First-principles data

crystal; space group; system; method; remark; result
NiRh2Cu5; No. 47; -; WC; -; DOS within ~0.2 eV of E_F 1.087 states/eV per atom
UCuAs2; No. 129; biaxially strained by +0.5% in the (001) plane; HSE06; -; "DOS within ~0.2 eV of E_F 0.269 states/eV per atom; spin polarization around the Fermi energy 36.88 %"
PtF2; No. 136; -; LAK; doubtful: a missing or small moment may come from starting with too little spin, or none; DOS within ~0.2 eV of E_F 0.765 states/eV per atom
CdHgO2; No. 129; -; r2SCAN; -; DOS within ~0.2 eV of E_F 0.104 states/eV per atom
Fe2CoAlC; No. 123; -; OFR2; -; "DOS within ~0.2 eV of E_F 0.731 states/eV per atom; spin polarization around the Fermi energy -47.01 %; maximum spin magnetic moment on a single atom 1.045 Bohr magnetons"
TiCo2P2; I4/mmm; -; PBEsol; -; "DOS within ~0.2 eV of E_F 0.708 states/eV per atom; spin polarization around the Fermi energy 23.86 %; maximum spin magnetic moment on a single atom 0.365 Bohr magnetons; MCA energy (positive for easy-axis anisotropy) 0.004 meV/atom; uniaxial magnetocrystalline anisotropy constant K_u (positive for easy axis) 0.058 MJ/m³; m_L (most magnetic element) 0.011 Bohr magnetons"
IrPd3; Pm-3m; -; HSE12; -; DOS within ~0.2 eV of E_F 0.578 states/eV per atom
Dy4SnSiS2; I-4m2; -; PBEsol; -; "DOS within ~0.2 eV of E_F 3.580 states/eV per atom; spin polarization around the Fermi energy -87.58 %; maximum spin magnetic moment on a single atom 4.716 Bohr magnetons"
NpRu2; No. 227; -; SOGGA11; -; "DOS within ~0.2 eV of E_F 2.380 states/eV per atom; spin polarization around the Fermi energy 42.40 %; maximum spin magnetic moment on a single atom 2.925 Bohr magnetons"
HfPd; P4/nmm; +3% biaxial strain in the (110) plane, other dimensions held; HSE06; -; "DOS within ~0.2 eV of E_F 0.598 states/eV per atom; average Fermi velocity 2.914 10⁵ m/s; strain energy E_s 32.13 meV/atom; average in-plane normal stress (+ tensile, − compressive) 8.674 GPa"
Ga5N3P2; No. 160; -; MVS; -; DOS within ~0.2 eV of E_F 0.038 states/eV per atom
CoNi2Se4; C2/m; +1% biaxial strain in the (010) plane; PBEsol; -; "DOS within ~0.2 eV of E_F 0.638 states/eV per atom; strain energy E_s 1.503 meV/atom; average in-plane normal stress (+ tensile, − compressive) 1.587 GPa"